With hybrid DFT (HSE06), we obtain for trigonal Ti2N(11-20) surface (P-31m, no. 162) (thickness t = 10.2 Å) (remark: doubtful: it includes the strain energy of another functional's geometry) a surface energy σ of 2.75 J m⁻².
With hybrid DFT (HSE06), we obtain for Co substituting for Hg in zinc-blende HgSe (F-43m) (3.7% Co) a net μ_spin per cell of 1 μ_B and a largest atomic spin magnetic moment of 2.503 μ_B.
Calculations on orthorhombic ordered W0.5Mo0.5 (Cmme, no. 67) with DFT (r2SCAN) yield a lattice parameter a of 3.162 Å, a lattice parameter b of 4.485 Å, a lattice parameter c of 8.932 Å, a mass density of 14.67 g/cm3, a ⟨d_NN⟩ of 2.733 Å and a shortest interatomic distance of 2.730 Å.
With SevenNet-l3i5+D3(BJ) (machine-learned potential), we obtain for trigonal YCuS2 (P3m1, no. 156) a formation energy of -1.48 eV atom⁻¹.
With DFT (r2SCAN), we obtain for Ta_Se in monoclinic CuSeO4 (C2/c, no. 15) (1 out of 6) a lattice parameter a of 7.887 Å, a lattice parameter b of 5.854 Å, a lattice parameter c of 7.684 Å, a mean dopant–neighbour distance over the 4 closest atoms of 1.851 Å and a ΔV_atom/V_atom of 2.873 %.
With DFT (r2SCAN), we obtain for Hf_Sc in tetragonal ScIrAu2 (P4/mmm, no. 123) (1 out of 8) a lattice parameter a of 3.994 Å, a lattice parameter c of 4.179 Å, a mean dopant–neighbour distance over the 12 closest atoms of 2.865 Å and a ΔV_atom/V_atom of 0.403 %.
With hybrid DFT (HSE06), we obtain for monoclinic Cd3ZnS2Te2 (Pm, no. 6) a theoretical maximum gap around the Fermi energy of 1.393 eV and a theoretical gap between the highest occupied and lowest unoccupied levels of 1.393 eV.
With LAK, we obtain for rock-salt PbPo(001) surface (thickness t = 6.6 Å) an electron affinity (EA) of 3.27 eV.
Calculations on monoclinic Y6Te3Se2 (C2/m, no. 12) with r2SCAN+rVV10 yield a density of states within about 0.4 eV of the Fermi energy of 0.562 states/eV per atom.
With TASK, we obtain for cubic TiTcCoSn(110) surface (F-43m, no. 216) (thickness t = 8.7 Å) an E_vac − E_F of 3.95 eV.
With hybrid DFT (HSE06), we obtain for the (10-10) surface of Mg3Y3CuGe2 (P-62m) (12.4 Å film) a density of states within about 0.2 eV of the Fermi energy of 0.388 states/eV per atom.
With mBEEF, we obtain for hexagonal NbPdSi(10-10) surface (P-62m, no. 189) (thickness t = 3.7 Å) a density of states within about 0.2 eV of the Fermi energy of 0.601 states/eV per atom.
Calculations on P_S (site 1 of 2) in monoclinic Sc2S3 (C2/c, no. 15) (1 out of 30) with DD-r2SCANH yield a theoretical maximum gap around the Fermi energy of 1.857 eV, a theoretical gap between the highest occupied and lowest unoccupied levels of 1.857 eV, a net μ_spin per cell of 1 μ_B and a largest atomic spin magnetic moment of 0.550 μ_B. When undoped Sc2S3 (Fddd) is measured, the band gap is 2.8 eV.
Calculations on O_N (next to 3 Hf and 3 Sc) in rhombohedral Sc5Hf3N8 (R-3m, no. 166) (1 out of 16) with DFT (r2SCAN) yield a density of states within about 0.4 eV of the Fermi energy of 0.220 states/eV per atom.
Calculations on a nanosheet of rhombohedral In2S2Se (R-3m, no. 166) (1 ML) with r2SCAN+D3(BJ) yield a harmonic average of the effective mass of holes over crystal directions of 0.522 m₀.
Calculations on Ce_Sc in thortveitite-type Sc2Ge2O7 (1 out of 6) with DFT (PBEsol) yield a lattice parameter a of 6.653 Å, a lattice parameter b of 8.743 Å, a lattice parameter c of 4.888 Å, a mean dopant–neighbour distance over the 6 closest atoms of 2.429 Å and a ΔV_atom/V_atom of 1.921 %.